nitrogen vacancy near the interface of (0001)-oriented Al0.25Ga0.75N with Al2O3 (3.5 Å into the Al0.25Ga0.75N from interface 2, the N face, (000-1), of Al0.25Ga0.75N against Al2O3, at a site bonded to 4 Ga) was studied in hybrid DFT (HSE06) (remark: one site in one model; this method missed its lab check; includes rebonding), where its configuration-coordinate difference ΔQ between the +1 and -1 charge states equals 6.4 amu^½ Å. A C atom occupying an Al lattice site adjacent to an Al vacancy in alpha-Al2O3 (R-3c) (charge +1, spin 3/2, about C1 symmetry, nucleus: O with 4 Al at 1.86 to 2.04 Å, 9.98 Å from the atom with the most spin) was studied in PBEsol on HSE06 geometries (remark: a state with opposed spins is lower; the ground state is unsure), where its isotropic hyperfine interaction with the oxygen-17 nucleus equals -5.66 MHz, its ¹⁷O dipolar hyperfine coupling T (A∥ = a_iso + 2T) equals -7.55 MHz, its C_Q(¹⁷O) equals 3.00 MHz and its site spin magnetisation (Voronoi-cell integration) equals 0.138 electrons. the homogeneous gas-phase protolytic reaction between W(OH)3Br2 and H2O producing W(OH)4Br and HBr was studied in transition-state theory with Eckart tunneling on ωB97M-V//ωB97X-D3(BJ) (remark: this method missed its lab check on rates; strong spin-orbit coupling is left out), where its log10 P_rxn (per collision, T = 100 °C, high-pressure limit) equals -4.4, its log10 P_rxn (per collision, T = 200 °C, high-pressure limit) equals -4.6, its log10 P_rxn (per collision, T = 300 °C, high-pressure limit) equals -4.7 and its log10 P_rxn (per collision, T = 400 °C, high-pressure limit) equals -4.8. Pt on a lattice site adjacent to Sn on a lattice site in diamond cubic Si (Fd-3m) (charge +1, spin 1/2, about Cs symmetry, nucleus: Sn with 3 Si at 2.55 to 2.56 Å and 1 Pt at 2.59 Å, part of the defect, 3.92 Å from the atom with the most spin) was studied in r2SCAN on HSE06 geometries, where its site spin magnetisation (Voronoi-cell integration) equals 0.008 electrons. A Sr atom occupying a Hf lattice site adjacent to a Sr atom occupying a Hf lattice site in ferroelectric orthorhombic HfO2 (charge 0, spin 1, about C1 symmetry, nucleus: O with 1 O at 1.46 Å, 2 Hf at 2.09 to 2.56 Å and 2 Sr at 2.39 to 2.48 Å, part of the defect, 3.35 Å from the atom with the most spin) was studied in r2SCAN on HSE06 geometries (remark: the electron may be partly the host's own; in a test radical the isotropic part was over 25% off the all-electron value), where its isotropic hyperfine interaction with the oxygen-17 nucleus equals 0.22 MHz and its ¹⁷O dipolar hyperfine coupling T (A∥ = a_iso + 2T) equals -0.48 MHz. Y on La's site in hexagonal La2O3 (P-3m1) (charge +1, spin 1/2, about C1 symmetry, nucleus: La with 7 O at 2.32 to 2.78 Å, 2.78 Å from the atom with the most spin) was studied in hybrid DFT (HSE06) (remark: the isotropic part lacks core polarization), where its lanthanum-139 principal hyperfine constant closest to zero equals -11.1 MHz, its middle eigenvalue of the ¹³⁹La hyperfine interaction tensor (ordered by absolute value) equals -17.6 MHz and its eigenvalue of the ¹³⁹La hyperfine interaction tensor with the largest absolute value equals -18.4 MHz. Ge on Al's site next to Hf on Al's site in wurtzite AlN (P63mc) (charge 0, atom: Hf with 4 N at 2.00 to 2.11 Å, part of the defect) was studied in PBEsol ΔSCF on r2SCAN geometries (remark: such values missed their lab check, which had only other elements; the frozen core may make Hf's shifts 10 to 20% too large), where its Hf 4f core-level shift with respect to Hf_Al in the +1 charge state equals -0.92 eV. Ru(C6H6)(tmm) adsorbed on Ru(0001) precovered with 7.5 CO per nm² (1.59 nm² cell, tmm: trimethylenemethane) was studied in r2SCAN+rVV10//rev-vdW-DF2 (remark: the same calculation in rev-vdW-DF2 missed its lab check on clean surfaces), where its surface binding energy of the adsorbate, E_b (negative if bound) equals -2.17 eV and its change in E_ads with respect to the pristine surface (positive = less strongly bound) equals -0.07 eV. Within G0W0@ωB97X-D3(BJ)//ωB97X-D3(BJ), gaseous Ge(OH)4 (name: tetrahydroxygermane) (remark: not checked against measurements) is found to have an ionisation energy of occupied level 9, counted from the highest, degenerate levels grouped of 31.2 eV and an ionisation energy of occupied level 10, counted from the highest, degenerate levels grouped of 32.2 eV. Within hybrid DFT (HSE06), Si on C's site next to a vacancy of C in C (Fd-3m) (charge -1, spin 1/2, about C2h symmetry, nucleus: Si with 6 C at 1.95 to 1.98 Å, part of the defect, 1.98 Å from the atom with the most spin) (remark: the isotropic part lacks core polarization) is found to have a smallest-magnitude principal value of the ²⁹Si hyperfine tensor of 80.9 MHz, an intermediate-magnitude principal value of the ²⁹Si hyperfine tensor of 87.4 MHz and a silicon-29 hyperfine interaction along the principal axis of strongest coupling of 92.2 MHz. Vacancy-assisted Be migration in RuSi (Pm-3m) (on Si's site, paired with a vacancy of Si) was studied in optB86b-vdW on r2SCAN geometries (remark: not checked against measurements; may not be converged with the cell's size), where its solute–vacancy binding enthalpy at 0 K (positive when the pair is bound) equals -0.23 eV. Within DFT-PBEsol, the band of the Si-O stretch of OH bonded to Hf and Si (one mode per cell) at the reacting site before the step O-HfCl3* + Me2NNH2 → O-HfCl2(NHNMe2)* + HCl (earlier: HfCl4 binds at O-H and loses Cl as HCl) on (101) surface of α-cristobalite SiO2 with 4.9 Q³ silanols/nm² (1.6 nm² cell) (remark: such values missed their lab check in r2SCAN+rVV10; less sure, as it couples to atoms that were held) is found to have a ν̃_harm of 807 1/cm.